Calculated properties

kesterite Cu2ZnSnSe4 [I-4], Bi substituting for Sn, 1 in 4; hybrid DFT (HSE06); computed largest gap near E_F 0.376 eV; computed gap between the highest occupied and lowest unoccupied levels 0.000 eV [experiment: undoped Cu2ZnSnSe4 (tetragonal, I-4): band gap 1.0 eV]
rhombohedral TaCaN₂ (101̄0) surface [R3̄m], slab thickness = 4.5 Å; DFT-PBEsol; surface energy 2.7 J/m^2
M'-TaGdO₄ (010) surface, slab thickness = 5.5 Å; hybrid DFT (HSE06) (remark: doubtful: the k-points may have missed a band edge, or a crossing of bands); E_vac − E_CBM 2.4 eV
hexagonal CaSr₃Ba₃ (0001) surface [P6₃/m], slab thickness = 10.3 Å; DFT (r2SCAN); ⟨d_NN⟩ 4.187 angstrom; distance between the top and bottom atomic planes of the slab 7.177 angstrom; minimum interatomic distance 4.068 angstrom
chalcopyrite GaCuTe₂ [I4̄2d], Sn(Te), 1 in every 16 substituted; hybrid DFT (HSE06) (remark: doubtful: it includes the strain energy of another functional's geometry); substitutional energy 2.1 eV
tetragonal SnSc₂O₂ (100) surface [I4/mmm], slab thickness = 5.3 Å; DFT (LDA); work function φ 3.8 eV
triclinic SrBa₇Ge₄As₈ [P1]; DFT (r2SCAN); volume 31 Å3/atom
Hf3S3Se2Te [P3m1], Cl substituting for Te, 1 in 4; HSE06+D3(BJ); substitutional energy -1.1 eV